DFT results

K2BaMnV2O8 in P-3m1, (11-20) in-plane biaxial strain of +2%, no out-of-plane cell relaxation
functional: r2SCAN
largest spin moment on one atom: 4.486 μB
energy relative to the unstrained cell: 5.524 meV/atom
mean in-plane stress, positive in tension: 3.082 GPa

tantalum tungsten vanadium selenide (TaWV2Se8) in Imm2, spin-polarized, FM
functional: r2SCAN+D3(BJ)
lattice constant a: 3.361 Å
lattice constant b: 25.39 Å
lattice constant c: 5.825 Å
density: 7.339 g/cm³
mean distance to the nearest neighbour: 2.519 Å

rubidium zirconium titanium arsenide (Rb4ZrTiAs4) in I222
functional: PBEsol
transverse speed of sound in a polycrystal: 1.443 km/s
elastic Debye temperature: 148.1 K

C10H7Cl2NO3S in P-1
functional: rVV10
remark: doubtful
hole mass (harmonic mean over directions): 4.075 m_e

xenon tetrafluoride in I4/m
functional: PET-MAD-S 1.6+D3(BJ) (machine-learned potential)
bulk modulus: 17 GPa

TaRh intermetallic in Cmmm
functional: LDA
remark: doubtful: it includes the strain energy of another functional's geometry
formation energy: -0.42 eV/atom

RuIn3 in P42/mnm
functional: HSEsol
calculated band gap: 0.49 eV

Ga2As2Se3Te3 in P2/m
functional: rVV10
remark: without LO-TO splitting
highest zone-center phonon: 204 cm-1

vanadium tin platinum sulfide (VSn2PtS8) in P-3m1, spin-polarized, FM
functional: vdW-DF
largest spin moment on one atom: 1.283 μB

In2Ge5 in R-3m
functional: WC
calculated band gap: 0.00 eV

Na4Al4As3P in P1
functional: r2SCAN
density: 2.759 g/cm³
mean distance to the nearest neighbour: 2.624 Å
lattice constant a: 5.267 Å
lattice constant b: 7.685 Å
lattice constant c: 8.192 Å
mean distance from the Al site to its 4 nearest neighbours: 2.542 Å

V6CuTeSe in P-6
functional: SevenNet-l3i5 (machine-learned potential)
remark: doubtful: it relaxed to a cell whose proportions differ from the given one's by over 8%
volume: 14.7 Å³/atom